According to r2SCAN, a (112)-oriented surface of Pd$_2$Ge (space group I4/mmm) has a surface energy of 1.10 J/m2.
At the r2SCAN level, a (011)-oriented surface of LiVN$_2$ (space group Pna2$_1$) shows a surface energy of 1.25 J/m2.
At the r2SCAN level, Pd$_2$NbAl (space group Fm$\bar{3}$m) shows a net moment of 0.00 μB/atom.
According to r2SCAN, La$_2$Al$_{17}$ (space group R$\bar{3}$m) has a phonon-limited resistivity at 300 K along the best direction of 24.33 μΩ cm.
According to r²SCAN+rVV10, Sr$_{10}$Sb$_4$O$_3$ (space group I4/mmm) has a shear modulus of 27 GPa and a Young's modulus of 68 GPa.
According to r2SCAN, HfZr$_3$N$_4$ (space group Pm$\bar{3}$m) has a shear modulus of 161 GPa and a Young's modulus of 403 GPa.
At the r2SCAN level, a (11$\bar{2}$0)-oriented surface of Rb$_2$Sc$_4$O$_7$ (space group P$\bar{3}$1m) shows an ionization energy of 5.10 eV.
At the G₀W₀@r²SCAN level, Sc5Ge4 (space group Pnma) shows a lifetime of electrons at 2 eV by G0W0 of 5.7 fs, an inelastic mean free path of electrons at 2 eV by G0W0 of 0.9 nm, an inelastic mean free path of electrons at 5 eV by G0W0 of 0.2 nm, a lifetime of holes at 2 eV by G0W0 of 4.9 fs and an inelastic mean free path of holes at 2 eV by G0W0 of 1.0 nm.